Compound & System & Functional & Remark & Classical (Franck-Condon) emission energy for radiative electron capture at charge +1 [eV] & Optical ionization energy (vertical) for electron detrapping from charge 0 [eV] & Eem^vert (h⁺ capture, initial q = 0) [eV] & Vertical photoionisation energy for hole release from charge state +1 [eV] \\
\hline
magnesium monoxide & Pt_Mg center, net spin 1 μB at charge +1 and 2 μB at charge 0 & r2SCAN & such energies were too low in their lab check & 1.48 & 4.61 & 1.08 & 4.21 \\